{"formula": "SnSiO4", "sg": "Pmn21", "xc": "HSE06@PBE", "calculated smallest direct gap [eV]": 3.889}